Computed values

1. Q³ α-cristobalite SiO₂(101) surface (4.9 SiOH nm⁻²), band of the symmetric C-H stretch of CH3 bonded to Si (2 modes per cell) at the reacting site after the step O-H* + SiMe3(NC4H8) → O-SiMe2(NC4H8)* + CH4, 1.6 nm² cell: DFT-PBEsol (remark: the product may have lower forms) average interatomic distance in the bonds that stretch 1.104 angstrom